Computed values

| Compound | Symmetry | Case | Theory | Remark | Surface energy γ [J/m^2] | experiment |
|---|---|---|---|---|---|---|
| Al1 Ga2 N3(010) slab | Imm2 | 9.5 Å film | GGA-PBE | - | 1.72 | - |
| In | Fm-3m | (001) surface, 7.0 Å film | GGA-PBE | doubtful: it includes the strain energy of another functional's geometry | 0.31 | In (phase not stated): mean surface energy = 0.674 J/m² (high temperature, printed temperature unit doubtful) |
| Al2 B1 N3(100) slab | Cmc21 | 8.9 Å film | r2SCAN+D4 | - | 3.12 | - |
| tr3-CaSi2(11-20) slab | - | 9.5 Å film | GGA-PBEsol | - | 1.19 | - |
| zincblende AlP(110) slab | - | 11.6 Å film | r²SCAN | - | 1.04 | - |
| 4H-Cu(0001) slab | P63/mmc | 6.2 Å film | PET-OMAD-S (machine-learned potential) | - | 1.64 | Cu (Fm-3m): mean surface energy = 1.65 J/m² (solid-vapour) |
| FeB-type YNi(001) slab | - | 10.8 Å film | GGA-PBEsol | - | 1.45 | - |
| Cd2AsI | R3m | (11-20) surface, 9.0 Å film | GGA-PBEsol | - | 0.21 | - |
| Fe2 Ni1(110) slab | Cmme | 3.5 Å film | GGA-PBEsol | doubtful: the cell's symmetry or starting geometry may have kept it from a lower structure | 2.75 | - |
| Al2 N1 P1(11-20) slab | P3m1 | 5.2 Å film | BLYP | - | 0.57 | - |
| LaAgAl3 | I4mm | (100) surface, 10.9 Å film | GGA-PBE | - | 1.11 | - |
| Na4OBr2 | I4/mmm | (001) surface, 21.8 Å film | GGA-PBE | doubtful: it includes the strain energy of another functional's geometry | 0.11 | - |
| S2 Se1 Zn3(11-20) slab | R3m | 3.9 Å film | GGA-PBEsol | - | 0.36 | - |
| Cl1 Li4 P1(11-20) slab | R-3m | 4.2 Å film | GGA-PBEsol | - | 0.41 | - |
| scheelite-type AgReO4(001) slab | - | 5.8 Å film | BLYP | doubtful: it includes the strain energy of another functional's geometry | 0.05 | - |
| Na2S | Pnma | (010) surface, 6.5 Å film | GGA-PBEsol | doubtful: it includes the strain energy of another functional's geometry | 0.47 | - |
| orthorhombic PtSi(001) slab | - | 6.0 Å film | LDA | doubtful: it includes the strain energy of another functional's geometry | 1.75 | - |
| C1 Hf1(0001) slab | P63/mmc | 4.6 Å film | GGA-PBE | - | 1.56 | C1 Hf1 (phase not stated): mean surface energy = 1.825 J/m² (1773 K, multiphase equilibrium) |
| rocksalt AlAs(001) slab | - | 15.9 Å film | r²SCAN | doubtful: it includes the strain energy of another functional's geometry | 0.48 | - |
| Ge2 Ta1(0001) slab | P6222 | 9.0 Å film | BLYP | doubtful: it includes the strain energy of another functional's geometry | 1.00 | - |
| Bi1 In1(110) slab | F-43m | 14.5 Å film | WC | - | 0.35 | - |
| As2 Ga2 In1 Sb1(11-20) slab | P3m1 | 6.4 Å film | r²SCAN | doubtful: it includes the strain energy of another functional's geometry | 0.59 | - |
| Ir1 La1 Si3(100) slab | I4mm | 8.5 Å film | GGA-PBE | doubtful: it includes the strain energy of another functional's geometry | 1.19 | - |
| Y2Ni2Al | Immm | (100) surface, 8.3 Å film | PET-OMat-S (machine-learned potential) | - | 1.34 | - |
| Sn2Si3C2Ge3 | R3m | (11-20) surface, 3.7 Å film | r²SCAN | doubtful: it includes the strain energy of another functional's geometry | 0.52 | - |
| C2 Ge1 Si2 Sn1(100) slab | I-4m2 | 3.5 Å film | GGA-PBEsol | - | 0.93 | - |
| rh-In2O3(0001) slab | - | 4.9 Å film | revPBE | - | 1.01 | - |
| Ga1 In1 S3(010) slab | Cm | 7.7 Å film | PET-OMat-S (machine-learned potential) | - | 0.24 | - |
| Ta1 Te4(110) slab | P4/mcc | 18.8 Å film | GGA-PBE | - | 0.18 | - |
| Ge1 Se2 Sn1(110) slab | Cmc21 | 4.2 Å film | GGA-PBE | - | 0.13 | - |
| TiP-type ZrAs(11-20) slab | - | 9.5 Å film | MACE-MPA-0 (machine-learned potential) | - | 1.33 | - |
| Nb1 P2 Ta1(010) slab | Pc | 4.7 Å film | GGA-PBEsol | - | 2.33 | - |